Simulation summary

Formula & Space group & System & Theory & Specific surface energy [J/m2] \\
\hline
Ti4VGe3 & I4/mcm & (101) surface, 6.6 Å film & r²SCAN & 2.00 \\
BaPt$_{2}$Zn$_{2}$ & I4/mmm & (100)-oriented surface, 4.3 Å film & r²SCAN+SOC & 0.95 \\